Simulation summary

formula; symmetry; method; result
Sc5Al; P4/mmm; r2SCAN meta-GGA; average QTAIM charge of Al -1.71 e
DyBi2O4I; P4/mmm; r2SCAN meta-GGA; CBM effective mass 0.24 m_0